Simulation summary

HfS2 (P-3m1) with As on 2.08% of the S sites (6.2×10²⁰ cm⁻³) (bulk layered crystal, periodic array of neutral dopants, at the undoped r2SCAN+rVV10 lattice, no spin-orbit coupling) was studied in LAK on r2SCAN+rVV10 geometries (remark: not checked against measurements; the valence band edge is ill-defined), where its theoretical mean energy of the lowest minority-channel dopant-induced gap band relative to the valence-band maximum equals 0.08 eV, its theoretical bottom of the lowest minority-spin impurity band in the gap, above the valence band edge equals 0.00 eV, its theoretical lowest spin-minority gap impurity band, upper edge above the VBM equals 0.25 eV, its occupancy of the lowest minority-spin impurity band in the band gap equals 100 %, its share on As of the lowest minority-spin impurity band in the gap equals 28 % and its neighbor-atom character around As of the lowest in-gap impurity band in the minority-spin channel equals 17 %.